With r2SCAN with independent particles and HSE06's gap, at 589 nm, we obtain for CdBe4Te5 (I-4) (gap: HSE06, wavelength: 589, thickness: 500) a refractive index at 589 nm, if that lies below the direct gap of 2.825 and a birefringence at 589 nm, if that lies below the direct gap of 0.017. With r2SCAN, static, by perturbation theory, we obtain for gamma-S3O9 (Pna21) a largest static d for like polarisations of 0.47 pm/V and a powder-averaged static d of 0.279 pm/V. With r2SCAN, we obtain for Ni5SiB (P4/mmm) a shear modulus of 98 GPa and a Young's modulus of 258 GPa. Calculations on NiAl2 (I4/mmm) with linear response in r2SCAN yield an electron-phonon coupling λ of 0.30.